Calculated properties

According to DFT (r2SCAN), yttrium orthoscandate (P21/m) has a mean Y-site bond distance (CN = 7) of 2.352 Å.